crystal	space group	system	method	remark	result
reaction Ru(hfac)2(CO)2(g) + 6 NH3(g) → Ru(s) + 6 HCN(g) + 6 CO(g) + H2(g) + 12 HF(g)	-	hfac: hexafluoroacetylacetonate	r2SCAN+rVV10//rev-vdW-DF2	this method missed its lab check, putting depositions too far uphill	ΔE$_{el}$ for the reaction 14.91 eV; reaction free energy at 200 °C with each gas at 1 bar -0.17 eV; reaction free energy at 300 °C with each gas at 1 bar -2.97 eV; reaction free energy at 400 °C with each gas at 1 bar -5.77 eV
α-aluminum oxide	#167	C–C complex (C$_{O}$–C$_{O}$), charge 0, spin 1, about C1 symmetry, nucleus: C with 1 C at 1.43 Å and 3 Al at 1.97 to 2.05 Å, part of the defect, 1.43 Å from the atom with the most spin	PBEsol on HSE06 geometries	-	isotropic ¹³C hyperfine coupling constant 0.71 MHz; ¹³C anisotropic hyperfine parameter b (A∥ = a + 2b) -13.7 MHz; spin-up minus spin-down electron count in the atom's Voronoi cell 0.575 electrons
an SnS-type monolayer of GeS	-	in a form that is relaxed from a start with the two planes slid opposite ways, and the metals close together between the chalcogens, on the polar form's lattice	LDA	not checked against measurements	total energy minus that of the polar form 131.20 meV per 4-atom cell
Al diffusion along the coherent interface of Cu(111) with two sheets of h-BN	-	matched at 1:1 surface cells, rotated by 0°, BN strained by 0.7% and 0.7%	rev-vdW-DF2	the same calculation in r2SCAN missed its lab check; an idealized interface	activation energy Q for diffusion parallel to [$\bar{1}$01], incl. any defect formation 1.49 eV; activation energy Q for diffusion parallel to [1$\bar{2}$1], incl. any defect formation 1.49 eV; activation energy difference relative to bulk diffusion, along the easiest direction -0.28 eV; minimum Q$_{gb}$ plus segregation energy, relative to lattice diffusion -0.36 eV